- PdCuSn in I4/mmm, (001) surface, 20.3 Å film: r²SCAN (remark: doubtful) electronic DOS in a window of about ±0.2 eV centered on the Fermi energy 0.422 states/eV per atom
- Sn3Br2I4 in P-3m1, Ag substituting for Sn (next to 3 Br and 3 I), 1 in 12: rVV10 substitution energy E_sub 1.7 eV